Formula & Space group & Theory & Plasma frequency ωp [eV] & Root mean square (RMS) electron velocity on the Fermi surface [×10⁵ m/s] & Resistivity–mean free path product (ρλ) [×10⁻¹⁶ Ω m²] & Smallest intraband plasma frequency [eV] & Largest intraband plasma frequency [eV] & Product of resistivity and electron mean free path along the most favourable axis [×10⁻¹⁶ Ω m²] \\
\hline
BaIrIn3 & I4mm & r2SCAN & 4.49 & 5.76 & 15.1 & 3.90 & 4.77 & 13.1 \\
La2Cu3GaGe4 & #115 & r2SCAN & 2.96 & 5.40 & 35.2 & 1.58 & 3.45 & 27.5 \\
NbCoNiPt & #47 & r2SCAN & 3.00 & 4.05 & 26.2 & 2.84 & 3.10 & 25.6 \\
Cs3CePa3Se8 & #166 & r2SCAN+rVV10 & 0.86 & 1.43 & 102 & 0.66 & 0.94 & 85.5 \\
Sc5RhIr4 & P4/mmm & r2SCAN & 3.25 & 5.81 & 31.0 & 3.05 & 3.63 & 24.7 \\
SrPd9Pt3 & #12 & r2SCAN & 3.39 & 2.48 & 12.3 & 2.86 & 4.15 & 8.66 \\
MnRhSn4 & I422 & r2SCAN & 2.44 & 3.75 & 34.1 & 2.34 & 2.49 & 33.6 \\
PtSnTe4 & #10 & r2SCAN+rVV10 & 2.40 & 5.21 & 48.0 & 2.13 & 2.72 & 37.8 \\
α-DyAl3 & - & r2SCAN & 4.57 & 8.09 & 20.4 & 4.34 & 5.00 & 18.2 \\
Y2MgZn2 & #65 & r2SCAN & 4.08 & 4.00 & 12.9 & 3.76 & 4.54 & 9.96 \\
LaYRh2 & Amm2 & r2SCAN & 2.54 & 4.68 & 37.8 & 2.05 & 3.17 & 27.0 \\
Au2SnTe3 & #44 & r2SCAN+rVV10 & 1.50 & 3.85 & 91.5 & 1.18 & 1.79 & 71.0 \\
FeTaTe2 & #14 & r2SCAN+rVV10 & 1.07 & 2.36 & 109 & 0.73 & 1.39 & 64.2 \\
InHf4Te8 & #166 & r2SCAN+rVV10 & 2.14 & 4.05 & 45.6 & 0.63 & 2.58 & 31.7 \\
Cu2Au6Ga & #136 & r2SCAN & 6.48 & 9.51 & 11.6 & 6.06 & 7.25 & 9.53 \\
Zr3Rh2Si4 & #12 & r2SCAN & 2.85 & 3.71 & 24.5 & 2.11 & 3.26 & 19.7 \\